Computed values

a-In–Ga–Zn–O with cation ratio In:Ga:Zn = 1:3:2, Zn atom (bonded to 4 O; 3.38 Å from the defect) at an O vacancy (charge 0; the missing O was bonded to 1 In, 1 Ga and 1 Zn; nearest metals Zn at 1.5 Å, Ga at 1.6 Å, In at 2.5 Å, Ga at 3.1 Å and Ga at 3.1 Å) by r²SCAN (remark: such values missed their lab check; a learned potential made the glass) => ⁶⁷Zn NMR quadrupolar coupling parameter C_Q 8.0 MHz, quadrupolar asymmetry 0.42
GaN in the NaCl (B1) structure containing 4.17% magnesium and 4.17% zirconium on the metal sites, 0 GPa, Ga44Mg2Zr2N48 quasirandom supercell, single configuration by DFT-LDA (remark: not checked against measurements) => cell parameter a 4.208 Å
zinc-blende ZnSe (space group F-43m), Cr_i defect by r2SCAN with HSE06 band edges (remark: a lower state may be missing; such peaks were too low in GaN) => luminescence peak if a centre of charge +2 captures an electron radiatively 1.24 eV
bare RuAl(110), surface Ru atom (bonded to 6 Al and 4 Ru, and to Cl of the adsorbate; level with the adsorbate-free surface's top heavy atom; one of 4 alike) beside reacted SiMeCl3 (split into CH3Si (on Al and Ru) and 3 × Cl (on Al and Ru)), coverage 1.00 per nm² by r2SCAN ΔSCF on r2SCAN+rVV10 geometries (remark: its lab check passed, but had no case like this; other products may be lower) => Ru 3d5/2 CLS relative to the substrate component -0.09 eV, initial-state part of BE(Ru 3d5/2) − BE(substrate Ru 3d5/2) 0.01 eV, final-state (screening) contribution to the Ru 3d5/2 binding energy shift from the substrate line -0.10 eV
magnesium-doped ZrO2 in the polar Pca2_1 phase, Mg on 3.12% of cation sites with compensating V_O on 1.56% of O sites, coherently strained (001) film, +1% biaxial, disorder represented by one Zr31MgO63 quasirandom cell, single ferroelectric domain, 1-axis long, 3-axis parallel to the fluorite-referenced polarization by DFT-LDA (remark: not checked against measurements) => effective piezoelectric coefficient d33,f of a clamped film along the film normal -5.36 pm/V
gas-phase dissociative electron attachment e⁻ + Si(OH)(OEt)3 → Si(OEt)3 + OH⁻ by ωB97M-V//ωB97X-D3(BJ) (remark: not checked against measurements) => minimum energy thermochemically required for the reaction at 0 K 4.24 eV
Cr(CO)6 adsorbed on bare Mo(110), coverage 0.89 per nm², intact by r2SCAN+rVV10 (remark: this method missed its lab check) => E_ad (negative values indicate attraction to the surface) -4.93 eV
2×1 reconstruction of the clean Si(001) surface, reaction As2(g) → As2* (adsorption of a growth species), lateral cell area of 2.36 nm² by rev-vdW-DF2//r2SCAN+rVV10 (remark: not checked against measurements) => adsorbate binding energy E_b (negative if bound) -3.68 eV
gaseous SnCl(NMe2), name: chloro(dimethylamido)tin by binary-encounter-Bethe (BEB) theory on Hartree-Fock orbitals with an ωB97M-V threshold (remark: not checked against measurements) => σ_ion (total, electron impact, 70 eV) 15.6 Å², σ_ion (total, electron impact, 100 eV) 14.8 Å², σ_ion (total, electron impact, 200 eV) 11.3 Å², σ_ion (total, electron impact, 500 eV) 6.47 Å², σ_ion (total, electron impact, 1000 eV) 3.88 Å²
Au(100) + 5.9 Br/nm² (adsorbed on the bare surface), A = 1.34 nm² per surface cell by r2SCAN+rVV10 (remark: from a provisional projection) => mean Br-Au ICOHP for added bromine bonded to 2 Au -1.58 eV, mean bromine–gold bond order (ICOBI) for added bromine bound to 2 Au 0.29
Co(0001) with 4.8 Br per nm² on its terrace, etch step *CoBr + *Br → CoBr2(g) (the Co is an adatom, and takes Br from the terrace), 0.84 nm² cell by rev-vdW-DF2//r2SCAN+rVV10 (remark: not checked against measurements; the open-shell product is less sure; the product is barely a minimum) => desorption energy of the product molecule 3.02 eV
PdSi (space group Pnma), stoichiometric composition by r2SCAN + transition-state theory with r2SCAN vibrations (remark: this method missed its lab check on diffusion in compounds; a lower path may exist) => activation energy for net-transport (non-tracer) diffusion of whole formula units along the c axis at 300 °C 2.41 eV, log10[D_f.u. (cm² s⁻¹)] for net mass transport, not tracer diffusion, at 100 °C, ∥ c -34.1, log10[D_f.u. (cm² s⁻¹)] for net mass transport, not tracer diffusion, at 300 °C, ∥ c -22.7, log10[D_f.u. (cm² s⁻¹)] for net mass transport, not tracer diffusion, at 400 °C, ∥ c -19.6, frequency factor D_0 for net mass transport of complete formula units along [001], not tracer diffusion 0.03 cm²/s, diffusional activation volume, net transport of stoichiometric formula units rather than tracer, c direction 1.03 atomic volumes